Calculated properties

elementary step *EtCp + *O → *cyclo[C(CH2CH2)CHCHCHCH] + *OH over Ru(10-11)
functional: rev-vdW-DF2
remark: not checked against measurements
reaction energy at infinite separation of the adsorbed species: 0.28 eV

the reaction Mo(cyclo[CCHCHCHCH])* → Mo* + cyclo[CCHCHCHCH]* on Mo(110)
functional: RPBE//rev-vdW-DF2
remark: this method puts whole depositions too far uphill
reaction energy at infinite separation of the adsorbed species: -0.12 eV